DFT results

At the PBE level, IrCuAl6 in P-6m2 (at 5 GPa) shows a unit-cell parameter a of 4.282 Å, a lattice constant c of 7.559 Å, a crystal density of 5.778 g/cm3, an average nearest-neighbor distance ⟨d_NN⟩ of 2.473 Å, a distance from iridium to the closest atom in its first coordination shell of 2.472 Å and a longest Ir–neighbour distance in the first coordination sphere of 2.802 Å.
According to PBEsol, a two-dimensional crystal of V2GeO2 has a unit-cell parameter a of 2.979 Å, an average nearest-neighbor distance ⟨d_NN⟩ of 1.914 Å and a separation of the outermost nuclei along the surface normal of 6.038 Å.
At the PBEsol level, tetragonal ordered In0.25Ga0.5Al0.25P in P-4m2 shows a unit-cell parameter a of 3.923 Å, a lattice constant c of 11.14 Å, a crystal density of 3.924 g/cm3, an average nearest-neighbor distance ⟨d_NN⟩ of 2.387 Å, a distance from gallium to the closest atom in its first coordination shell of 2.365 Å and a longest Ga–neighbour distance in the first coordination sphere of 2.376 Å.
At the PBE level, tetragonal lutetium nickel copper arsenide (LuNiCuAs) in I4_1/amd shows a unit-cell parameter a of 3.898 Å and a lattice constant c of 33.67 Å.